Computed values

r²SCAN gives In2O3 in the Ia-3 structure with 2.08% substitution of O by F (9.5×10²⁰ cm⁻³) (periodically doped with neutral impurities, r2SCAN cell parameters from before doping, excluding SOC) (remark: not checked against measurements) a Fermi energy measured from the bottom of the conduction band of 1.201 eV. detailed balance with unit sticking on optB88-vdW//rev-vdW-DF2 gives Al(C2H5)F2 on Al/Rh-terminated RhAl(110) (remark: the same calculation in rev-vdW-DF2 missed its lab check on binding energies) a log10 k_des(200 °C) in s⁻¹ of -2.8, a log10 k_des(300 °C) in s⁻¹ of 0.8 and a log10 k_des(400 °C) in s⁻¹ of 3.3. PBEsol + Boltzmann transport with a constant mean free path gives hexagonal Laves phase LaOs2 (r2SCAN-optimized geometry) (remark: the same calculation in r2SCAN missed its lab check) an apparent carrier density 1/(e·abs(⟨RH⟩)) at 295 K of 15.5 ×10²² cm⁻³ and a Hall mobility at 295 K divided by the mean free path in nm of 0.339 cm2/V·s. r²SCAN+rVV10 on rev-vdW-DF2 geometries predicts that an ordered monolayer of the silanetriol C12H28O3Si (O-H* + R-Si(OH)3 → O-Si(OH)2R* + H2O, R = dodecyl) on β-Si3N4(0001) (6.0 OH/nm², 6.0 NH/nm²) (Γ = 2 molecules nm⁻², 1/cell) (remark: this kind of calculation missed its lab check; such changes were mostly too negative; the silanes aren't cross-linked) has a WF shift vs. uncoated substrate (flat-band vacuum-level step) of -1.42 eV. rev-vdW-DF2//r²SCAN+rVV10 gives tetrakis(dimethylamido)hafnium adsorbed on a full inhibitor layer of iodoethane (bound by EtI → C2H4* + I* + ½ H2; 2.7 per nm²) on W(110) (clean surface) (slab cell with a surface area of 1.48 nm²) (remark: not checked against measurements) a molecular adsorption energy (negative if bound) of -0.67 eV. HSE gives the H-adatom defect on free-standing monolayer PdSe2 in the pentagonal phase (remark: not checked against measurements) a binding energy of the free neutral atom to the sheet (positive if bound) of 1.17 eV. GGA-PBEsol gives N diffusion in fcc Rh (bulk) (remark: the same calculation in r2SCAN missed its lab check) a diffusion activation energy Q, including any defect formation of 1.40 eV. ωB97M-V/SMD//B3LYP-D4 gives HF2⁻-induced Si–Si bond breaking in water at SiF-Si underneath the dimer of the H-passivated Si9 cage mimicking Si(100) (3 extra explicit H2O, [etchant] = 1 M, associative pathway) (remark: this method missed its lab check) a free energy of the pre-reaction complex with respect to the isolated reactants at 25 °C of 27.3 kJ/mol, a free energy of the Si–F bond-forming transition state TS1 relative to the isolated reactants at 25 °C of 44.1 kJ/mol, a Gibbs energy change from the separated reactants to the first intermediate (adduct) at 25 °C of 27.9 kJ/mol, a ΔG of the second intermediate vs. separated reactants (bond broken, new group bound to the center, 25 °C) of 59.8 kJ/mol, a Gibbs free energy change ΔG from the free reactants to the 3rd intermediate (bond broken, central atom bearing a new group) at 25 °C of 44.5 kJ/mol and a Gibbs free energy change from the separated reactants to the product complex at 25 °C of -105.7 kJ/mol. r²SCAN on r²SCAN+rVV10 geometries gives the reaction Si-OH + HF → Si-F + H2O of one molecule with one Si-OH bond in amorphous SiO2 (OH/Si = 1/6, modeled as Si36O75H6) (one site selected for low TS energy, d(Si–O) = 1.62 Å, ∠Si–O–H = 118°, attacked Si with 4 O neighbors, leaving O with 1 H and 1 Si) (remark: not checked against measurements; the glass is a bond-switching model) a reactant complex energy with respect to the isolated molecule and the empty glass of -0.48 eV. r²SCAN+rVV10 gives a gain peak (mostly the symmetric C-H stretch of CH3 bonded to Si) in the infrared difference spectrum (after less before, reacting groups only, field normal to the surface, 20 cm-1 line width) of the step O-H* + SiMe3(NMe2) → O-SiMe3* + HNMe2 on hydroxylated w-ZnO(0001) with a bridging OH density of 5.6 nm⁻² (A_cell = 1.1 nm²) (remark: not checked against measurements; the slab has an unscreened polarization field; the product may have lower forms) a ΔIIR gained per cell (equal-height single line) of 3.3 km/mol. transition-state theory with Eckart tunneling on PW6B95-D3(BJ)//ωB97X-D3(BJ) gives the gas-phase reaction WF6 + HOSiH2OSiH2OH → W(OSiH2OSiH2OH)F5 + HF (second reactant: a molecular model of a pair of neighbouring silanols; surface modeled: silica) (remark: not checked against measurements; a proton relay through the neighboring OH wasn't searched, and can be far lower) a log10 of the high-pressure-limit rate constant (cm³ molecule⁻¹ s⁻¹) at 100 °C of -22.3, a log10 of the high-pressure-limit rate constant (cm³ molecule⁻¹ s⁻¹) at 200 °C of -20.9, a log10 of the high-pressure-limit rate constant (cm³ molecule⁻¹ s⁻¹) at 300 °C of -19.9 and a log10 of the high-pressure-limit rate constant (cm³ molecule⁻¹ s⁻¹) at 400 °C of -19.3. LAK on r²SCAN geometries gives an O atom (bonded to 4 Zn at 1.93 to 2.04 Å) in amorphous In-Zn oxide (In:Zn = 1:5) (defect-free, quenched sample 1) (remark: such values missed their lab check; a learned potential made the glass) an oxygen-17 quadrupolar coupling C_Q of 2.92 MHz. r²SCAN gives the bcc W(110) / 1 atomic plane of bcc Mo(110) / bcc W(110) junction (stacking listed from the bottom, up to 0.4% strain, close-packed rows aligned) (remark: this method missed its lab check; an idealized interface) an adhesion energy of the Mo/upper W interface of 6.64 J/m². LAK on r²SCAN geometries gives a Ga atom (bonded to 4 O; 3.69 Å from the defect) at interstitial H (charge -1; as a hydroxyl; nearest metals In at 2.7 Å, In at 2.7 Å, In at 2.7 Å, Ga at 2.8 Å and In at 3.2 Å) in amorphous ternary oxide containing indium and gallium in a mole ratio of 3 to 1 (remark: such values missed their lab check; a learned potential made the glass; metals trap two of the electrons, and in HSE06 such forms are almost never as stable as charge +1; includes a lasting rearrangement of the glass) a ⁷¹Ga C_Q of 11.6 MHz. r²SCAN + T-matrix and Boltzmann transport predicts that a F dopant on an O site in rutile germanium dioxide (P4_2/mnm, #136) (charge state +1, free-carrier scattering neglected, defect concentration 1 × 10²⁰ cm⁻³, T = 300 K, RTA) (remark: this method missed its lab check on dopants that give free carriers; the defect's scattering is probably a little low) has a phonon frequency at 50% thermal conductivity accumulation of 3.9 THz and a phonon MFP at 50% thermal conductivity accumulation of 72 nm. rev-vdW-DF2 gives CH3* dissociation to CH2* and H* on C54-phase TiSi2(131) with mixed Si/Ti termination (indexed with a < b < c) (remark: this method missed its lab check) a barrier height from the adsorbed reactant to the transition state of 0.80 eV. PBE0-D3(BJ)//ωB97X-D3(BJ) predicts that the gas-phase electron-impact dissociative ionization e + C2F5I → C2F5⁺ + I + 2e (parent molecule: pentafluoroiodoethane) has a 0 K thermochemical threshold energy of 11.43 eV. r²SCAN+rVV10//rev-vdW-DF2 gives the reaction SiH4* → SiH3* + H* on Mo(110) precovered with 8.0 O per nm² (1.12 nm² cell) (remark: the same calculation in rev-vdW-DF2 missed its lab check on clean surfaces' barriers; the layer rearranges into a higher form than its reference, and a lower one may exist; an adsorbed state may be short-lived; the top lies below the separated reactants or products) a transition-state energy relative to the separately adsorbed products of -0.27 eV. GGA-PBEsol gives Mn at the coincidence interface of Cu(111) with N-terminated WC-type TaN(0001) (one solute atom per 0.66 nm², matched at 4:3 surface cells, rotated by 30°, TaN strained by -0.6% and -0.6%) (remark: not checked against measurements; an idealized interface, with no sites tried inside the TaN) an E_seg at the most favorable segregation site, relative to a substitutional site in bulk Cu (negative if bound) of -1.01 eV. r²SCAN-D4/SMD//B3LYP-D4 with no outer waters predicts that the aqueous half-reaction [SnCl3(OH)3]²⁻ + 2 H⁺ + 2 e⁻ ⇌ [SnCl3(OH)]²⁻ + 2 H2O (remark: the same calculation in ωB97M-V/SMD missed its lab check; the method's mean absolute error on like measurements is 0.26 V) has a standard half-cell reduction potential versus SHE of 0.15 V. optB88-vdW on rev-vdW-DF2 geometries gives an ordered monolayer of the alkyne C10H18 (R-C≡CH → RCC* + ½ H2, R = octyl) on adsorbate-free Co(0001) surface (Γ = 3.81 molecules nm⁻², 1/cell) (remark: not checked against measurements; noisy by about 0.05 eV) a work function of the bare surface of 5.23 eV. RPBE//rev-vdW-DF2 gives the reaction SiO* → O* + Si* on Si-terminated tetragonal MoSi2(112) a transition-state energy referenced to the vapor-phase reactant of -1.02 eV. HSE predicts that free-standing 2H-MoSe2 monolayer with an Cr interstitial inside the layer (remark: the same atoms are lower as another defect; a hybrid suits the metal reservoir poorly; not checked against measurements) has a formation enthalpy of the neutral defect with respect to bcc Cr of 3.83 eV. r²SCAN gives single missing O atom in a stack of amorphous Al2O3 between two Ru(0001) electrodes (in amorphous Al2O3, 5.4 Å from the outermost electrode layer at interface 1, site with 3 Al nearest neighbours, areal density 10.5×10¹³ cm⁻²) (remark: one site in one model; only metastable here; another charge is nearly as low) a charge state at the electrode Fermi level of 0.00 e, a ΔN_Bader of the electrode due to the defect (positive for electrons gained) of 0.02 and a shortest Al-Al distance across the vacancy of 2.73 Å.